* W on Hf's site near the interface of amorphous HfO2 on monolayer WS2, 5.7 Å into the amorphous HfO2 from interface 1, at a site bonded to 6 O: TASK (remark: one site in one model; one charge is only metastable; the same calculation in HSE06 missed its lab check) (+1/0) charge transition level above the VBM of monolayer WS2 2.33 eV